DFT results

Calculations on B on Si's site near the interface of SiO2 on Si(001) (model 3) (1.5 Å into the amorphous SiO2 from interface 2, at a site bonded to 4 O) with hybrid DFT (HSE06) (remark: one site in one model) yield an integrated spin density in charge state -1 of 0.00 Bohr magnetons, a shortest bond length of the B atom, to O, charge state -1 of 1.473 Å and an IAO charge of the B atom, charge state -1 of 0.66 e.
With DFT (LDA), we obtain for monolayer HfOBr2 (NbOI2 type) (geometry optimization started from a polar phase) (remark: not checked against measurements; it has no polar well) a metal-oxygen chain-axis lattice constant of 3.917 Å, a lattice constant along the halide-bridged axis of 7.548 Å, a vertical distance between the topmost and bottommost atoms of 3.74 Å and a metal dimerization, long minus short metal-metal distance across the halogen bridges of 0.000 Å.
Calculations on HCOO on (CH3)3CN-precovered Mo(110) (2.9 (CH3)3CN/nm²) (1.75 nm² of surface per periodic cell) with rev-vdW-DF2 yield a Bader charge on the adsorbate (net) of -1.35 e, a work function change upon adsorption, ΔΦ of 0.02 eV and a largest harmonic frequency of the adsorbed species of 3027 1/cm.
With rev-vdW-DF2//r²SCAN+rVV10, we obtain for the reaction Al* + 3 F* + 3 Ga(NMe2)3(g) → Al vacancy + Al(NMe2)3(g) + 3 GaF(NMe2)2(g) at a top Al atom (originally bonded to 5 F) on α-AlF3 (11-20) (simulation cell with a 1.39 nm² cross-section parallel to the surface) (remark: r2SCAN+rVV10 missed its lab check on which materials etch) an energy of the overall reaction per atom removed of 4.47 eV.
Calculations on the formation of COOH* and H* from HCOOH* on the Rh(111) slab with Cp preadsorbed at a surface density of 1.9 nm⁻² (1.57 nm² of surface per periodic cell) with harmonic transition-state theory on r²SCAN+rVV10//rev-vdW-DF2 (remark: the same calculation in rev-vdW-DF2 missed its lab check on clean surfaces' barriers; any barrier to entering the layer is left out; the slab's lower magnetic state isn't used) yield a log10(reaction probability per collision from the gas) at 300 °C, site blocking by the layer ignored of -0.1.
With optB86b-vdW on r²SCAN geometries, we obtain for vacancy-mediated migration of Fe in RuTi intermetallic (Pm-3m) (occupying the Ru lattice site, associated with a missing Ru atom) (remark: not checked against measurements) a solute–vacancy binding energy (positive = attractive) of 0.07 eV.
With PBEsol on r²SCAN geometries, we obtain for vanadium-site In (In_V) in vanadium nitride (V2N) (P-31m) (remark: not checked against measurements) an In impurity formation energy, referenced to bulk In and bulk V of 4.24 eV.
With r²SCAN+rVV10, we obtain for a free-standing (010) slab of polar orthorhombic (Pca21) Hf0.5Zr0.5O2 with 6 cation layers (polar axis along c, alternating Hf and Zr planes, 1 H2O adsorbed per 27 Å² surface cell on each side) (remark: not checked against measurements; the bare film is only metastable; sensitive to the arrangement of H) an IP − IP_bare (each from the bulk valence band edge and averaged over both faces) of -0.84 eV.
With hybrid DFT (HSE06), we obtain for the Al–vacancy complex (Al_Si–V_C) in 3C-SiC (3C polytype, charge 0, spin 1/2, about Cs symmetry, nucleus: Si with 3 C at 1.87 to 1.90 Å, with the most spin) (remark: the isotropic part lacks core polarization) a ²⁹Si Fermi contact term of -353 MHz and a b(²⁹Si) (A∥ = a + 2b) of -46.5 MHz.
Calculations on Pt on Si's site near the interface of pseudomorphic Si0.75Ge0.25 on Si(001) (in Si0.75Ge0.25, 2.1 Å from interface 1, bonded to 4 Si atoms) with TASK (remark: one site in one model) yield an effective U for charge state +1 of 0.16 eV, an effective U for charge state 0 of 0.61 eV and an effective U for charge state -1 of 0.34 eV.
With DD-PBE0 on HSE06 geometries, we obtain for a missing O atom (V_O) in rutile TiO2 (charge 0, spin 1, about C1 symmetry, nucleus: O with 3 Ti at 1.88 to 1.98 Å, 8.35 Å from the atom with the most spin) an isotropic ¹⁷O HFCC of 3.06 MHz, a ¹⁷O dipolar hyperfine coupling T (A∥ = a_iso + 2T) of -1.53 MHz and a spin density integrated over the atom's Voronoi cell of 0.016 electrons.
Calculations on Al-site Sr (Sr_Al) in 2H-AlN (charge 0, spin 1/2, about Cs symmetry, nucleus: Al with 4 N at 1.87 to 1.90 Å, 3.2 Å from the atom with the most spin, mean of 2 alike) with DD-PBE0 on HSE06 geometries (remark: the isotropic part lacks core polarization) yield a ²⁷Al isotropic hyperfine coupling constant of 1.10 MHz and an axial part b of the aluminum-27 hyperfine interaction (A∥ = A_iso + 2b) of 0.52 MHz.
With r²SCAN+rVV10, we obtain for the reaction Si-H + H2S → Si-SH + H2 of one molecule with one Si-H bond in hydrogenated amorphous silicon-carbon alloy (a-SiC:H) with 42 at.% H (model composition Si40C44H60) (at one 1.51 Å bond picked as typical, with the attacked Si bonded to 1 H and 3 C, and the leaving H to 1 Si, at the transition state) (remark: the glass is a bond-switching model) an imaginary frequency (rest of the glass fixed) of 459 1/cm, an internuclear distance r between the attacked silicon and the leaving hydrogen of 2.00 Å, a r(Si_attacked–S_molecule) of 3.06 Å, a distance between the attacking molecule's sulfur and the transferring hydrogen of 1.85 Å and a distance d between the departing hydrogen and the hydrogen being transferred of 0.85 Å.
With detailed balance with unit sticking on optB88-vdW//rev-vdW-DF2, we obtain for adsorbed Al(C2H5)2I on Al-terminated Al3Ta(110) (remark: the same calculation in rev-vdW-DF2 missed its lab check on binding energies; some starts fell apart, so it may be short-lived) a log10 k_des(200 °C) in s⁻¹ of -0.1.
With DFT-PBEsol, we obtain for (Nb, N) co-substituted perovskite BaTiO3 (1 Nb on Ti sites and 1 N on O sites per 8 formula units) (most stable arrangement identified, unstressed, Cm (No. 8), pseudo-cubic frame a ≤ b ≤ c, mechanically clamped monodomain at 0 K) (remark: the same calculation in r2SCAN+rVV10 missed its lab check; the cell is polar, so this may be a frozen ferroelectric's response) a minimum eigenvalue of the total (electronic + ionic) dielectric tensor of 28.8, an intermediate principal component of the diagonalized static dielectric tensor of 60.9 and a static dielectric constant ε_s (largest principal component) of 77.6.
Calculations on an O atom (neighbours Ga at 1.82 Å (which has 4 O), Ga at 1.84 Å (4 O), Zn at 1.97 Å (3 O); 2.66 Å from the defect) at an O vacancy (charge 0; the missing O was bonded to 2 Ga and 2 Zn; nearest metals Ga at 1.2 Å, Zn at 1.8 Å, Zn at 1.9 Å, Ga at 2.6 Å and Ga at 2.9 Å) in amorphous InGaZnO4 of low density (5.53 g/cm³) (1 eV broadening, energy scale calibrated to ZnO's measured peak) with LAK with a full core hole on r²SCAN geometries (remark: such values missed their lab check; a learned potential made the glass) yield a photon energy at which the O K-edge absorption cross section first reaches 0.25 Mb of 532.72 eV, a spectral centroid E_c of the oxygen K-edge absorption in the range 528 to 548 eV of 538.66 eV, an O K-edge XAS peak position (1st of 2 peaks) of 534.4 eV and a photon energy of O K-edge absorption peak 2 of 2 of 537.4 eV.